DFT results

TiSi₂ (titanium silicide) [Fddd, no. 70], freestanding 1.07-nm-thick (001)-oriented thin film, a < b < c setting, 5 atomic layers thick, ordered N adlayer on the top surface at 5.1 atoms/nm², T = 300 K, transport along [11̄0] by PBEsol on rescaled r²SCAN geometries (remark: not checked against measurements; for the clean film: functionals differ widely on its moments) => ballistic conductance ratio G/G_clean (same crystallographic direction) 0.935